Calculated properties

Compound, Symmetry, Functional, Transverse speed of sound in a polycrystal [km/s], Elastic Debye temperature [K]
Cd5ZnSe3TeS2, #6, PET-MAD-S 1.6 (machine-learned potential), 1.799, 199.5